When the calcium nickel oxide CaNi2O4 in P21/m is calculated with harmonic phonons (r2SCAN, with PBEsol+U's Born charges), the zero-point energy by r2SCAN is 69.7 meV per atom, the top of the phonon spectrum by r2SCAN is 635 cm⁻¹, the lowest phonon among the waves that double the cell (negative if imaginary) by r2SCAN is 64 cm⁻¹, the ratio of the lowest phonon gap's upper edge to its lower (1 if there is no gap) by r2SCAN is 1 and the harmonic heat capacity per volume at 298 K by r2SCAN is 2.8 MJ/(m³·K).